DFT results

With r2SCAN ΔSCF on r2SCAN+rVV10 geometries, we obtain for an N atom (in C8H25N4Sn; bonded to 2 C and Sn) of reacted Sn(NMe2)4 (turned into C8H25N4Sn (with H from the slab, on Hf and O)) on hydroxylated monoclinic HfO₂(001) surface (7.6 bridging OH/nm²) (adsorbed at a surface density of 0.95 × 10¹⁴ per cm²) (remark: its lab check passed, but had no case like this; other products may be lower) a core-level N 1s binding energy (from the vacuum level of the adsorbate-free surface, calibrated to one measured line) of 403.02 eV.
With r2SCAN ΔSCF on r2SCAN+rVV10 geometries, we obtain for an F atom (bonded to C, and to Al of the surface) of intact adsorbed hexafluorobutadiene on pristine AlN(10-10) (adsorbed at a surface density of 1.08 × 10¹⁴ per cm²) (remark: not checked against measurements; at best metastable, as a reacted form is lower) a core-level F 1s binding-energy shift (relative to F bonded to C in gaseous C4F6, 1.35 Å from its heavy neighbour) of -0.77 eV, an initial-state part of the F 1s shift (relative to F bonded to C in gaseous C4F6, 1.35 Å from its heavy neighbour) of 1.09 eV and a final-state (screening) part of the F 1s shift (relative to F bonded to C in gaseous C4F6, 1.35 Å from its heavy neighbour) of -1.86 eV.
With DFT (r2SCAN), we obtain for interstitial O near the interface of SiO2 on the polar faces of GaN (0.2 Å into the GaN from interface 1, the Ga face, (0001), of GaN against SiO2, bonded to 4 Ga at charge +2, bonded to 3 Ga at charge -2) (remark: one site in one model; includes a wider rearrangement of the stack; the defect moves or rebonds away from this site; its depth differs with its charge; the same calculation in HSE06 missed its lab check) an effective correlation energy U (charge +1) of 0.39 eV.
Calculations on substitutional vanadium in Ge-I (at the measured lattice, charge -1, spin 1, about Td symmetry, nucleus: Ge with 3 Ge at 2.44 Å and 1 V at 2.47 Å, 2.47 Å from the atom with the most spin, mean of 4 alike) with hybrid DFT (HSE06) yield a net spin on the atom (in its Voronoi cell) of -0.041 electrons, a net s spin on the atom (in its PAW sphere) of -0.015 electrons, a net p spin on the atom (in its PAW sphere) of -0.036 electrons and a net d spin on the atom (in its PAW sphere) of 0.008 electrons.
Calculations on Ca on Ga's site next to a vacancy of Ga in wurtzite GaN (P63mc) (net spin 1 μB at charge +1 and 0 μB at charge 0) with HSE06 + one-dimensional multiphonon theory (remark: the same atoms are lower as another defect; the carrier moves to other atoms on the way, and a lower barrier may exist; depends on where the coupling is taken; such values missed their lab check badly, and real capture can be far faster) yield a direct multiphonon capture cross-section at 300 K (hole capture at charge 0) of 2.6e-15 cm², a direct multiphonon capture cross-section at 150 K (hole capture at charge 0) of 3e-15 cm², a direct multiphonon capture cross-section at 450 K (hole capture at charge 0) of 2.8e-15 cm², a direct multiphonon capture coefficient at 300 K (hole capture at charge 0) of 2.6e-08 cm³/s and an activation energy of the capture cross-section near 300 K (hole capture at charge 0) of 0.00 eV.
With DD-PBE0 on HSE06 geometries, we obtain for Mn_Si in zincblende SiGe (F-43m) (an ordered alloy, charge -2, spin 5/2, about Td symmetry, nucleus: Ge with 4 Si at 2.39 to 2.41 Å, 6.06 Å from the atom with the most spin, mean of 12 alike) (remark: the isotropic part lacks core polarization) an isotropic ⁷³Ge hyperfine coupling a of -1.35 MHz and an axial ⁷³Ge hyperfine coupling b (A∥ = a + 2b) of -0.12 MHz.
Calculations on PtSSe (Se-Pt-S from the top) on SnS₂ in the AbC AbC stacking (stacking sequence read from the bottom up, capital letters denote anions, lattice-matched by strain) with optB86b-vdW (remark: not checked against measurements) yield an electrostatic potential step (vacuum above minus below) of 559.2 mV, an interlayer shear mode of rigid layers of 22.9 cm-1 and an interlayer breathing mode of rigid layers of 28.7 cm-1.
With r2SCAN+rVV10, we obtain for the reaction In(CH3)3(g) → In(CH3)2* + CH3* (dissociative adsorption; In(CH3)2 goes to the P atom and CH3 to the In atom) at two top atoms that face each other across a trough (bare In and bare P) on bare (110) face of InP (periodic cell with a 1.47 nm² cross section) a length of the new In-P bond in the product of 2.72 Å and a length of the new C-In bond in the product of 2.19 Å.
Calculations on interstitial He in TiAl3 (I4/mmm) (most stable site, He next to 1 Ti and 4 Al) with DFT (r2SCAN) yield a Bader charge of He of -0.24 e and a Bader volume of He of 4.7 Å³.
Calculations on intergranular diffusion of Ti in fcc Al along the (321)[-111] symmetric tilt CSL boundary (Σ7) with RPBE (remark: the same calculation in r2SCAN missed its lab check) yield an energy of the substitutional Ti above the most stable state of Ti there of 0.00 eV and an energy of the Ti interstitial or interstitialcy above the most stable state of Ti there of 0.31 eV.
Calculations on an O atom (neighbours Zn at 1.93 Å (which has 4 O), Zn at 1.95 Å (4 O), Zn at 2.00 Å (4 O), Zn at 2.13 Å (4 O)) in amorphous Ga-Zn oxide (Ga:Zn = 1:2) (defect-free, quenched sample 1, 1 eV broadening, energy scale calibrated to ZnO's measured peak) with r2SCAN with half a core hole (remark: not checked against measurements; a learned potential made the glass) yield a peak cross-section of the O K-edge absorption (1st of 3 peaks) of 1.02 Mb, a peak cross-section of the O K-edge absorption (2nd of 3 peaks) of 1.07 Mb and a peak cross-section of the O K-edge absorption (3rd of 3 peaks) of 0.61 Mb.
With DFT-PBEsol, we obtain for randomly distributed substitutional Zn on Al sites in cubic NiAl (Pm-3m) (defect-to-lattice-site ratio 6.1:100, corresponding to 12% of the aluminum positions) a density of states at the Fermi level of 0.43 states/(eV atom).